Formula & System & Theory & Remark & Result \\
\hline
La$_2$Si$_2$O$_7$ (amorphous) & one H2 molecule, at one cell's bottleneck, in a ring of 3 La, 2 Si and 5 O atoms, centred 1.97 Å from the nearest atom of the undisturbed glass, closest contact H to O 1.99 Å, at the transition state & r²SCAN+rVV10 & a learned potential made the glass; bonds of the glass change; the barrier is only a lower bound for its path; a lower path may be missing & harmonic wavenumber of the guest with the glass held still (highest mode) 4020 cm-1; harmonic wavenumber of the guest with the glass held still (2nd highest mode) 790 cm-1; harmonic wavenumber of the guest with the glass held still (3rd highest mode) 630 cm-1; harmonic wavenumber of the guest with the glass held still (4th highest mode) 580 cm-1; harmonic wavenumber of the guest with the glass held still (5th highest mode) 480 cm-1 \\
amorphous Hf2Si2O5N2 & one H2 molecule, at one cell's bottleneck, centred 1.77 Å from the nearest atom of the undisturbed glass, closest contact H to O 1.83 Å, at the transition state & r²SCAN+rVV10 & a learned potential made the glass; bonds of the glass change; what the saddle joins is unconfirmed; the barrier is only a lower bound for its path & harmonic wavenumber of the guest with the glass held still (highest mode) 4020 cm-1; harmonic wavenumber of the guest with the glass held still (2nd highest mode) 970 cm-1; harmonic wavenumber of the guest with the glass held still (3rd highest mode) 910 cm-1; harmonic wavenumber of the guest with the glass held still (4th highest mode) 650 cm-1; harmonic wavenumber of the guest with the glass held still (5th highest mode) 620 cm-1 \\
CaMgSi$_2$O$_6$ (amorphous) & one H2 molecule, at rest in the deepest energy well of a single cell, centered 2.62 Å from the closest atom of the undisturbed matrix, with a closest contact of 2.38 Å between H and O & r²SCAN+rVV10 & a learned potential made the glass & harmonic wavenumber of the guest with the glass held still (highest mode) 4310 cm-1; harmonic wavenumber of the guest with the glass held still (2nd highest mode) 520 cm-1; harmonic wavenumber of the guest with the glass held still (3rd highest mode) 400 cm-1; harmonic wavenumber of the guest with the glass held still (4th highest mode) 370 cm-1; harmonic wavenumber of the guest with the glass held still (5th highest mode) 280 cm-1; harmonic wavenumber of the guest with the glass held still (6th highest mode) 260 cm-1 \\
amorphous TiSi2O6 & one triplet O2 molecule, at one cell's bottleneck, in a ring of 1 Ti, 7 Si and 8 O atoms, centred 1.69 Å from the nearest atom of the undisturbed glass, closest contact O to O 2.51 Å, at the transition state & r²SCAN+rVV10 & a learned potential made the glass; the search can miss sites where the gas takes an electron or reacts & harmonic wavenumber of the guest with the glass held still (highest mode) 1610 cm-1; harmonic wavenumber of the guest with the glass held still (2nd highest mode) 260 cm-1; harmonic wavenumber of the guest with the glass held still (3rd highest mode) 230 cm-1; harmonic wavenumber of the guest with the glass held still (4th highest mode) 210 cm-1; harmonic wavenumber of the guest with the glass held still (5th highest mode) 170 cm-1 \\
carbon-doped oxide (SiCOH) with two CH3 for every three Si (amorphous Si$_{27}$C$_{18}$O$_{45}$H$_{54}$ model) & one H2O molecule, at one cell's bottleneck, in a ring of 12 Si and 12 O atoms, centred 2.22 Å from the nearest atom of the undisturbed glass, closest contact H to H 1.95 Å, at the transition state & r²SCAN+rVV10 & the glass is a bond-switching model; a lower path may be missing & harmonic wavenumber of the guest with the glass held still (highest mode) 3880 cm-1; harmonic wavenumber of the guest with the glass held still (2nd highest mode) 3790 cm-1; harmonic wavenumber of the guest with the glass held still (3rd highest mode) 1560 cm-1; harmonic wavenumber of the guest with the glass held still (4th highest mode) 440 cm-1; harmonic wavenumber of the guest with the glass held still (5th highest mode) 400 cm-1; harmonic wavenumber of the guest with the glass held still (6th highest mode) 280 cm-1 \\
Sc$_2$O$_3$ (amorphous) & one Ne atom, at one cell's bottleneck, in a ring of 3 Sc and 3 O atoms, centred 1.8 Å from the nearest atom of the undisturbed glass, closest contact Ne to O 2.15 Å, at the transition state & r²SCAN+rVV10 & a learned potential made the glass & harmonic wavenumber of the guest with the glass held still (highest mode) 440 cm-1; harmonic wavenumber of the guest with the glass held still (2nd highest mode) 380 cm-1 \\
Y$_2$Si$_2$O$_7$ (amorphous) & one triplet O2 molecule, saddle-point configuration at the limiting constriction of one cell, centered 1.76 Å from the nearest atom of the unperturbed glass matrix, minimum contact distance 2.29 Å (O to O) & r²SCAN+rVV10 & a learned potential made the glass; the search can miss sites where the gas takes an electron or reacts; what the saddle joins is unconfirmed; the top is approximate, as no saddle converged & harmonic wavenumber of the guest with the glass held still (highest mode) 1550 cm-1; harmonic wavenumber of the guest with the glass held still (2nd highest mode) 330 cm-1; harmonic wavenumber of the guest with the glass held still (3rd highest mode) 310 cm-1; harmonic wavenumber of the guest with the glass held still (4th highest mode) 280 cm-1; harmonic wavenumber of the guest with the glass held still (5th highest mode) 160 cm-1 \\
amorphous GeSe2 & one H2O molecule, at one cell's lowest site, centred 3.08 Å from the nearest atom of the undisturbed glass, closest contact H to Se 2.54 Å, at rest & r²SCAN+rVV10 & a learned potential made the glass & harmonic wavenumber of the guest with the glass held still (highest mode) 3710 cm-1; harmonic wavenumber of the guest with the glass held still (2nd highest mode) 3610 cm-1; harmonic wavenumber of the guest with the glass held still (3rd highest mode) 1590 cm-1; harmonic wavenumber of the guest with the glass held still (4th highest mode) 400 cm-1; harmonic wavenumber of the guest with the glass held still (5th highest mode) 370 cm-1; harmonic wavenumber of the guest with the glass held still (6th highest mode) 310 cm-1 \\